Computed values

| Crystal | Symmetry | Theory | Remark | Energy of mixing from Hf3S3Se2Te and Re3S3Se2Te in the Cm structure [meV/atom] |
|---|---|---|---|---|
| Hf2ReS3Se2Te | Cm, #8 | r²SCAN+rVV10 | doubtful: the cell and its end members may not have kept one structure | -58.34 |